Computed values

| crystal | space group | system | functional | remark | result |
|---|---|---|---|---|---|
| perovskite SrZrO3 with 1 Bi and 1 K co-substituted on the Sr site in 8 formula units | - | most favorable arrangement found, cell and ions relaxed, space group P1, referred to pseudo-cubic axes a ≤ b ≤ c | r²SCAN+rVV10 | not checked against measurements; functionals give different space groups; includes local shifts around the defects | mean polar displacement of Zr along a 0.024 Å; mean polar displacement of Zr along b 0.026 Å; mean polar displacement of Zr along c 0.019 Å |
| amorphous In-Ga-Zn-O (In:Ga:Zn = 1:3:2) | - | O atom (neighbours Ga at 1.87 Å (which has 4 O), Ga at 1.95 Å (5 O), Zn at 1.96 Å (4 O)), quenched structure 6, no defects, broadening of 1 eV, energy axis shifted so the ZnO peak matches experiment | r²SCAN with a full core hole | not checked against measurements; a learned potential made the glass | peak cross-section of the O K-edge absorption (1st of 3 peaks) 1.18 Mb; peak cross-section of the O K-edge absorption (2nd of 3 peaks) 1.02 Mb; peak cross-section of the O K-edge absorption (3rd of 3 peaks) 0.72 Mb |
| MoP | P-6m2 | Ni_i | RPBE on r²SCAN geometries | not checked against measurements | solution energy (against bulk Ni) 2.12 eV |
| Mn_Si at the coincidence-site interface between C54 TiSi2(001) and wz-AlN(000-1) terminated by N | - | one solute atom per 0.79 nm², matched at 4:9 surface cells, rotated by 0.1°, AlN strained by 2.5% and 1.9%, with a the shortest axis and c the longest | RPBE | not checked against measurements; an idealized interface, with no sites tried inside the AlN | segregation energy from a substitutional site in bulk TiSi2 (negative if bound) (most stable site) -1.58 eV |
| Si monovacancy near the interface between Si4O5N2 and Si(001) | - | 1.0 Å into the Si from interface 1, at a site bonded to 1 O + 3 Si, Fermi level at the VBM of Si, against Si | r²SCAN | one site in one model; a nearby site is lower; a lower state of another sort isn't counted; not converged with the cell's size; not checked against measurements | formation energy (charge -2) 5.19 eV |
| BN | F-43m | C on B's site next to Si on B's site, charge +1, spin 1/2, about Cs symmetry, nucleus: N with 2 B at 1.49 Å and 1 Si at 1.63 Å, 2.07 Å from the atom with the most spin | r²SCAN on HSE06 geometries | this charge is never the stable one | quadrupole coupling eQVzz/h of ¹⁴N -1.51 MHz; net spin on the atom (in its Voronoi cell) 0.135 electrons |
| Zn2SiO4 in non-crystalline form | - | reaction Zn-O + CH3OH → Zn-OCH3 + H-O of one molecule with one Zn-O bond, at one representative 1.97 Å Zn–O bond, attacked Zn coordinated by 4 O, leaving O by 1 Si and 2 Zn at 117° and 130° to that bond | transition-state theory on r²SCAN+rVV10 | not checked against measurements; a learned potential made the glass; other bonds change too; may be several orders of magnitude too high; the search is unsure in glasses with a metal; rough, as the saddle's unstable mode wasn't resolved; leaves out any barrier to the bond's final parting; no tunnelling or back reaction | log10 of the rate constant in s⁻¹ (once the molecule is beside the bond, 25 °C) -13.5 |
| bimolecular gas-phase exchange HfH2F2 + SiH4 → HfH3F + SiH3F | - | - | r²SCAN-D4//ωB97X-D3(BJ) | not checked against measurements; the saddle lies below the separated products | activation enthalpy at 298 K (from separated reactants, singlet path) 94.1 kJ/mol |
| C dangling-bond center (C occupying an outermost-layer Si site, three back bonds to C) near the interface in model 4 of SiO2 on the (0001) and (000-1) faces of 4H-SiC | - | 0.9 Å into the 4H-SiC from interface 1, the Si face, (0001), of 4H-SiC against SiO2, total charge 0, reaction: C-Cl + H2O → C-OH + HCl | r²SCAN + harmonic transition-state theory | one path at one site in one model; an end point may not be fully relaxed; only H's modes are counted, with one too many at the saddle; no tunnelling; not checked against measurements | kinetic isotope effect on the reverse rate, hydrogen over deuterium (at 125 °C) 0.6; kinetic isotope effect on the reverse rate, hydrogen over deuterium (at 400 °C) 0.7 |
| aqueous-phase scission of the silicon–oxygen bond in Si(OSiH3)F2-OSiH3 (a molecular model for SiO2) by the F⁻ ion | - | 3 additional explicit water molecules, 1 M etchant, associative pathway, not the lowest path found | r²SCAN-D4/SMD//B3LYP-D4 | this method missed its lab check | Gibbs energy barrier at 25 °C (largest rise from the reactants or any minimum reached first) 41.4 kJ/mol |
| single Zn atom on unsupported 1H-phase WSe2 monolayer with a pore left by removing one W and its full shell of six Se | - | - | HSE06+rVV10 on r²SCAN+rVV10 geometries | the same calculation in r2SCAN+rVV10 missed its lab check; the empty opening is metastable | binding energy (at its deepest site, against the free atom, positive if bound) 3.51 eV; energy relative to an adatom on the pristine sheet (at its deepest site) -3.29 eV |
| clean Ta(110) | - | band of the skeletal bend at CH bonded to two C and two Ta (mixed with the symmetric Ta-C stretch of CH bonded to two C and two Ta; the lower in wavenumber of 2 such; 2 modes per cell) at the reacting site after the step RuCp2 → Ru(C5H5)* + C5H5*, lateral cell size 1.2 nm² | r²SCAN+rVV10 | such values missed their lab check in r2SCAN+rVV10; the product may have lower forms | harmonic wavenumber of the band's lowest mode 526 cm-1; harmonic wavenumber of the band's highest mode 542 cm-1 |
| half a monolayer of O in threefold-hollow sites on Mo(110), 2×1 | - | band of the antisymmetric Mo-N stretch of NH bonded to two Mo and N (mixed with the skeletal bend at NH bonded to two Mo and N; one mode per cell) at the reacting site after the step N2H4 → NHNH2* + H* (N2H4 dissociates at a bond to H), lateral cell size 1.1 nm² | r²SCAN+rVV10 | such values missed their lab check in r2SCAN+rVV10; the product may have lower forms | harmonic wavenumber 437 cm-1; harmonic wavenumber with D in place of H 390 cm-1 |
| the reaction SiH3CH3* → SiH2CH3* + H* on Si-terminated tetragonal MoSi2(112) precovered with 16.9 Si per nm² | - | 1.24 nm² cell | harmonic transition-state theory on RPBE//rev-vdW-DF2 | the layer has a lower arrangement that the search missed; the surface itself rearranges; counts from the reactant's rearranged layer | log10 of the reaction probability per collision from the gas (300 °C) -8.9 |
| m-ZrO2 | - | V_O-Nb_Zr associate, charge -2, spin 1/2, on the O site with 4 Zr at a mean 2.21 Å, about C1 symmetry, nucleus: Zr with 6 O at 2.11 to 2.24 Å, 3.12 Å from the atom with the most spin | DD-PBE0 on HSE06 geometries | - | net spin on the atom (in its Voronoi cell) -0.009 electrons |
| reconstructed amorphous Si3N4 with NH2 and NH, plus 3.4 HF per nm² | - | recoil ejection of SiF(NH2) from the surface, individual trajectory after a 14.58 eV surface-normal kick toward the vacuum on SiF(NH2) as a whole, linked to the slab by 2 Si–N bonds, its Si located 2.02 Å below the uppermost atom, 1.16 nm² cell at 0 K | r²SCAN molecular dynamics | a learned potential made the glass | rise of the SiF(NH2) (at 8.08 fs) 0.520 Å; rise of the SiF(NH2) (at 16.67 fs) 1.00 Å; rise of the SiF(NH2) (at 29.27 fs) 1.54 Å; rise of the SiF(NH2) (at 47.19 fs) 2.00 Å; rise of the SiF(NH2) (at 81.17 fs) 2.52 Å; rise of the SiF(NH2) (at 119.64 fs) 3.02 Å |